Calculated properties

Formula  Symmetry  System  Functional  Result
LiTiZnGa  Pmmm  with the lattice vectors of MgTiZnGa  DFT-r2SCAN  mean distance to the nearest neighbour 2.770 Å; mean distance from the Li site to its 12 nearest neighbours 2.831 Å
Sn7C  P-43m  [001], [110] shear strain component = +1.5%  DFT-r2SCAN  mean distance to the nearest neighbour 2.504 Å; shortest distance from Sn to its first shell of neighbours 2.309 Å; longest distance from Sn to its first shell of neighbours 2.834 Å
GeSiO4  P2221  on the lattice of SnSiO4  DFT-HSE06  mean distance to the nearest neighbour 1.666 Å; mean distance from the Ge site to its 4 nearest neighbours 1.745 Å
Ti4CdC2P  P-6m2  with the lattice vectors of Ti4InC2P  DFT-r2SCAN  mean distance to the nearest neighbour 2.297 Å; mean distance from the Cd site to its 12 nearest neighbours 3.097 Å
full-Heusler NbFe2Al  Fm-3m  +2% biaxial strain in the (110) plane, other dimensions held  DFT-HSE06  mean distance to the nearest neighbour 2.548 Å; shortest distance from Nb to its first shell of neighbours 2.549 Å; longest distance from Nb to its first shell of neighbours 2.581 Å
Ra2YSbO6  Immm  with the lattice vectors of Ra2YBiO6  DFT-PBEsol  mean distance to the nearest neighbour 2.267 Å; mean distance from the Sb site to its 6 nearest neighbours 2.040 Å
NiCuIn  Imma  with the lattice vectors of NiAuIn  DFT-r2SCAN  mean distance to the nearest neighbour 2.627 Å; mean distance from the Cu site to its 10 nearest neighbours 2.866 Å
C15 TiCo2  -  [001], [110] shear strain component = +1.8%  DFT-r2SCAN  mean distance to the nearest neighbour 2.445 Å; shortest distance from Co to its first shell of neighbours 2.311 Å; longest distance from Co to its first shell of neighbours 2.341 Å
Hg2Cd2Se3Te  Pm  +1.5% biaxial strain parallel to (100), zero out-of-plane strain  DFT-r2SCAN  mean distance to the nearest neighbour 2.707 Å; shortest distance from Se to its first shell of neighbours 2.660 Å; longest distance from Se to its first shell of neighbours 2.739 Å
LaBiSc2O6  R3  with the lattice vectors of LaBiAl2O6  DFT-HSE06  mean distance to the nearest neighbour 1.994 Å; mean distance from the Sc site to its 6 nearest neighbours 1.956 Å
SrYCd4  I-4m2  with the lattice vectors of SrYGa4  DFT-r2SCAN  mean distance to the nearest neighbour 2.732 Å; mean distance from the Cd site to its 3 nearest neighbours 2.482 Å
ZrTiO4  Pc  with the lattice vectors of HfZrO4  DFT-r2SCAN  mean distance to the nearest neighbour 1.949 Å; mean distance from the Ti site to its 7 nearest neighbours 2.154 Å